## TiZr7Al4Fe4Ca12Si4O48 (P1)
r2SCAN+U results
magnetic moment: 0.00 μB/atom

## barium zirconium nitride BaZrN2 (P4/nmm)
r2SCAN, with the LDA for the positron results
positron bulk lifetime τ_b: 175 ps

## NaAlSe2 (I4/mcm), (100) surface
RPBE results
remark: relaxed again to a volume 8% larger than its try's
E_ad of H using RPBE: 1.70 eV

## BaPdSi (P213)
r2SCAN meta-GGA results
ρ: 6.00 g/cm^3
formation energy with respect to competing phases: -108 meV per atom
cohesive energy of the solid: 4.41 eV per atom
density of states at the Fermi level: 0.22 per eV per atom

## copper cadmium gallium sulfide CuCd2GaS4 (Pmn21)
r2SCAN meta-GGA results
B_0: 69 GPa

## intermetallic MgIrSn (Pnma)
r2SCAN meta-GGA results
rigidity modulus: 41 GPa
Young's modulus E: 108 GPa

## Gd3Ga5O12 garnet
PBEsol, at the ground state's structure results
Ce(III) 5d level depth below E_C (est.): -0.41 eV

## indium aluminum selenide In7AlSe20 (Cm), (010)-oriented surface
r2SCAN+rVV10 results
surface energy: 0.55 J/m2

## gadolinium nickel telluride Gd7Ni2Te2 (Imm2)
r2SCAN+rVV10 results
rigidity modulus: 28 GPa
Young's modulus E: 74 GPa

## rucklidgeite (Bi2PbTe4)
r2SCAN+rVV10 results
magnetic moment: 0.00 μB/atom

## silver bismuth telluride Ag3BiTe4 (P2/m)
r2SCAN+rVV10 results
ρ: 7.50 g/cm^3
formation energy with respect to competing phases: 73 meV per atom
cohesive energy of the solid: 2.79 eV per atom
density of states at the Fermi level: 0.04 per eV per atom

## magnesium cadmium selenide MgCd2Se3 (Imm2)
G0W0@r2SCAN, before the exciton results
theoretical QP gap E_g (G₀W₀, no e–h interaction): 2.59 eV

## calcium titanium tin selenide Ca7TiSn4Se16 (C2/m)
HSEsol results
ρ: 4.55 g/cm^3
formation energy with respect to competing phases: 64 meV per atom

## lithium zinc gallium sulfide LiZn2GaS4 (I-42m), (102)-oriented surface
r2SCAN meta-GGA results
ionization potential (IP): 6.21 eV

## B19 MoIr (Pmma), (001) surface
r2SCAN meta-GGA results
work function Φ: 5.02 eV

## In2TeSe2 (I41md)
DD-RSH-CAM with spin-orbit coupling results
theoretical energy by which the lowest direct gap exceeds the band gap with the DD-RSH-CAM functional: 0.00 eV

## nickel iron selenide Ni2FeSe4 (C2/m)
r2SCAN meta-GGA results
magnetic moment: 0.25 μB/atom

## rubidium silver telluride RbAg3Te2 (C2/m), neutral tellurium-site vacancy (VTe)
r2SCAN+rVV10 results
net magnetic moment of the vacancy supercell relative to the pristine supercell: 0.00 μB

## Fe5La3O12 garnet, (110)-oriented surface
the study of adsorption in HSE06 (starting from r2SCAN's structures) results
HSE06 adsorption energy of OH: -0.39 eV

## calcium iridium oxide Ca4Ir3O10 (P21/c)
r2SCAN meta-GGA results
rigidity modulus: 31 GPa
Young's modulus E: 85 GPa

## copper tin phosphide Cu4SnP10 (R3m), (0001)-oriented surface
r2SCAN+rVV10 results
surface energy: 0.91 J/m2

## iron cobalt silicide Fe6CoSi (R3m)
r2SCAN meta-GGA results
rigidity modulus: 83 GPa
Young's modulus E: 216 GPa

## NbPd6Zn (P4/mmm)
r2SCAN meta-GGA results
ρ: 11.08 g/cm^3
formation energy with respect to competing phases: -29 meV per atom
cohesive energy of the solid: 4.51 eV per atom
density of states at the Fermi level: 0.37 per eV per atom

## calcium palladium phosphide Ca3Pd4P4 (Pmmm)
r2SCAN meta-GGA results
magnetic moment: 0.00 μB/atom

## Cd4Te3Se (Pmm2), substitutional sodium impurity at the cadmium site (NaCd)
r2SCAN+rVV10, against HSE06's band edges results
acceptor transition level relative to the valence band maximum: 0.21 eV
depth of the deepest CTL from the closest band edge: 0.21 eV

## orthorhombic cobalt monophosphide, (011)-oriented surface
r2SCAN meta-GGA results
meta-GGA (r2SCAN) adsorption energy for *H: -0.20 eV
meta-GGA (r2SCAN) adsorption energy for *O: 0.18 eV
E_ads(H) − E_ads(O) (r2SCAN): -0.38 eV

## Fe5Ir4 (I4/mmm), (301) surface
RPBE results
E_ad of H using RPBE: -0.50 eV
E_ad of S using RPBE: -1.74 eV
RPBE adsorption energy difference E_ads(H) − E_ads(S): 1.23 eV

## CaB2C2 (I4/mcm)
HISS results
band gap calculated with HISS: 1.30 eV
theoretical HISS minimum direct gap minus fundamental gap: 0.76 eV

## intermetallic YRh4Ga3 (P4/mmm)
r2SCAN meta-GGA results
magnetic moment: 0.00 μB/atom

## Pd15P2 (R-3)
r2SCAN meta-GGA results
ρ: 10.82 g/cm^3
formation energy with respect to competing phases: 2 meV per atom
cohesive energy of the solid: 4.28 eV per atom
density of states at the Fermi level: 0.35 per eV per atom

## silver tantalum oxide AgTa3O8 (P21/c)
r2SCAN meta-GGA results
volume: 12.5 A^3/atom

## GaSb2Te2Cl4 (P-1)
r2SCAN+rVV10 results
ΔH_f: -0.84 eV per atom